Computed values

We ran DFT (PBEsol) on As substituting for Rh in Nb3Rh (space group Pm-3n) (1 in 8) and found that its density of states within about 0.4 eV of the Fermi energy is 0.883 states/eV per atom.
When the (110) Ge2Pt surface (space group Pnnm) (4.2 Å thick film) is calculated with DFT (PBEsol), the density of states within about 0.4 eV of the Fermi energy is 0.716 states/eV per atom.
When a neutral Si-on-vanadium antisite defect (site 1 of 5) in NiSi3V12 (space group Pmmm) (32 atoms/cell) is calculated with DFT (PBEsol), the density of states within about 0.4 eV of the Fermi energy is 1.046 states/eV per atom.
We ran r²SCAN+SOC on substitutional Bi on the Ca site in CaCu2O3 (space group Pmmn) (1 in every 8 substituted) and found that its density of states within about 0.4 eV of the Fermi energy is 0.283 states/eV per atom.
We ran HSE06 hybrid DFT on Al3PdRh2 (space group P4/mmm) and found that its density of states within about 0.4 eV of the Fermi energy is 0.236 states/eV per atom.
When WReSe4 (space group Pmmn) is calculated with optB86b-vdW, the density of states within about 0.4 eV of the Fermi energy is 0.384 states/eV per atom.
We ran r2SCAN meta-GGA on substitutional S on the Se site (site 1 of 2) in Ge3Se4TeY8 (space group R-3m) (1 in every 8 substituted) and found that its density of states within about 0.4 eV of the Fermi energy is 0.245 states/eV per atom.
We ran r²SCAN+rVV10 on orthorhombic CuO2Sr and found that its density of states within about 0.4 eV of the Fermi energy is 0.174 states/eV per atom.
We ran r2SCAN meta-GGA on Ga3Ge2PtSc2Y (space group Amm2) and found that its density of states within about 0.4 eV of the Fermi energy is 0.422 states/eV per atom.
When As4La2MgPd3 (space group P-4m2) is calculated with r2SCAN meta-GGA, the density of states within about 0.4 eV of the Fermi energy is 0.322 states/eV per atom.
We ran OFR2 on Zr4Ru7Si6 (space group Im-3m) and found that its density of states within about 0.4 eV of the Fermi energy is 0.645 states/eV per atom.
When substitutional Ga on the Al site (site 3 of 3) in Al5Ni4Ru (space group P4/mmm) (1 in every 20 substituted) is calculated with r2SCAN meta-GGA, the density of states within about 0.4 eV of the Fermi energy is 0.434 states/eV per atom.
When a neutral Hf-on-Co antisite defect in CoHfIn5 (space group P4/mmm) (28 atoms/cell) is calculated with r2SCAN meta-GGA, the density of states within about 0.4 eV of the Fermi energy is 0.501 states/eV per atom.
When Mo3Ir (space group Pm-3n) is calculated with HSE06 hybrid DFT, the density of states within about 0.4 eV of the Fermi energy is 0.900 states/eV per atom.
When a neutral Mn vacancy in MnTa3 (space group Pm-3n) (32 atoms/cell) is calculated with HSE06 hybrid DFT, the density of states within about 0.4 eV of the Fermi energy is 0.683 states/eV per atom.
We ran r2SCAN meta-GGA on In3Ni5RhSn3 (space group Pmm2) and found that its density of states within about 0.4 eV of the Fermi energy is 0.468 states/eV per atom.
We ran r²SCAN+SOC on a Mg substitutional in body-centered cubic V (1 in every 32 substituted) and found that its density of states within about 0.4 eV of the Fermi energy is 1.472 states/eV per atom.
When SbSc5Te5 (space group P-1) is calculated with r2SCAN meta-GGA, the density of states within about 0.4 eV of the Fermi energy is 0.430 states/eV per atom.
When CHf3N2Zr (space group R3m) is calculated with optB88-vdW, the density of states within about 0.4 eV of the Fermi energy is 0.480 states/eV per atom.
When GaMgPd2Sr (space group I-4m2) is calculated with DFT-LDA, the density of states within about 0.4 eV of the Fermi energy is 0.456 states/eV per atom.
We ran r2SCAN meta-GGA on NbScSi (space group P4/nmm) and found that its density of states within about 0.4 eV of the Fermi energy is 0.725 states/eV per atom.
When a neutral H interstitial in BRh2RuSc (space group P4/mmm) (30 atoms/cell) is calculated with r²SCAN+rVV10, the density of states within about 0.4 eV of the Fermi energy is 0.495 states/eV per atom.
When a neutral La vacancy (site 3 of 3) in GeLa8Se7 (space group I4/mmm) (32 atoms/cell) is calculated with r2SCAN meta-GGA, the density of states within about 0.4 eV of the Fermi energy is 0.469 states/eV per atom.
We ran DFT-LDA on a neutral Zn vacancy in La4MgZn (space group P4/mmm) (24 atoms/cell) and found that its density of states within about 0.4 eV of the Fermi energy is 1.212 states/eV per atom.
When substitutional Hg on the Al site (8-fold site) in Al2Co2HfIr2Mn (space group P-4m2) (1 in every 8 substituted) is calculated with vdW-DF-C09, the density of states within about 0.4 eV of the Fermi energy is 0.372 states/eV per atom, the degree of spin polarisation around E_F is 47.54 %, the total magnetization of the cell is 19.13 μB and the highest spin magnetic moment among all atomic sites is 3.179 μB.
When Ta2NbMoB4 (space group Amm2) is calculated with WC, the density of states within about 0.4 eV of the Fermi energy is 0.323 states/eV per atom.
We ran r²SCAN-L on Y substituting for Nb in Nb2C (space group P-3m1) (1 in 18) and found that its density of states within about 0.4 eV of the Fermi energy is 0.534 states/eV per atom.
We ran r2SCAN meta-GGA on MgIn2ZnSn2 (space group Ibam) and found that its density of states within about 0.4 eV of the Fermi energy is 0.352 states/eV per atom.
When C6Hf5Sc (space group C2/m) is calculated with HSE12s, the density of states within about 0.4 eV of the Fermi energy is 0.201 states/eV per atom.
When substitutional B on the C site (next to 3 Ta and 3 V) in C2NbTaV (space group R3m) (1 in every 14 substituted) is calculated with r²SCAN+SOC, the density of states within about 0.4 eV of the Fermi energy is 0.393 states/eV per atom.
We ran r²SCAN+SOC on a neutral W-on-Nb antisite defect in Nb3W (space group R-3m) (32 atoms/cell) and found that its density of states within about 0.4 eV of the Fermi energy is 1.050 states/eV per atom.
When substitutional I on the Te site (site 1 of 4) in Mo2Te8TiW (space group P-6m2) (1 in every 24 substituted) is calculated with r2SCAN meta-GGA, the density of states within about 0.4 eV of the Fermi energy is 0.346 states/eV per atom.